{"compound": "Hf1 Ni2 Sc1", "space_group": "Fm-3m, No. 225", "method": "r²SCAN", "N(E_F) with SOC [per eV per atom]": 0.76, "cohesive energy including spin-orbit coupling [eV per atom]": 5.23}
{"compound": "La2 P1 Pd2 Pt4", "space_group": "I4/mmm, No. 139", "method": "r²SCAN", "N(E_F) with SOC [per eV per atom]": 0.37}
{"compound": "Ag1 Au5 Y6", "space_group": "Cmmm, No. 65", "method": "r²SCAN", "N(E_F) with SOC [per eV per atom]": 0.53}
{"compound": "Au1 Cu2 Zn5", "space_group": "Fmmm, No. 69", "method": "r²SCAN", "N(E_F) with SOC [per eV per atom]": 0.22}
{"compound": "B1 Ge1 La2 Pt6", "space_group": "I4mm, No. 107", "method": "r²SCAN", "N(E_F) with SOC [per eV per atom]": 0.40}
{"compound": "ordered Ni3Sn0.5Ge0.5", "space_group": "P-6m2, No. 187", "method": "r²SCAN", "N(E_F) with SOC [per eV per atom]": 0.52}
{"compound": "Au5 Ca12 N2", "space_group": "C2/m, No. 12", "method": "r²SCAN", "N(E_F) with SOC [per eV per atom]": 0.35}
{"compound": "O5 Pr9 Sb5", "space_group": "P4/n, No. 85", "method": "r²SCAN+rVV10", "N(E_F) with SOC [per eV per atom]": 0.26}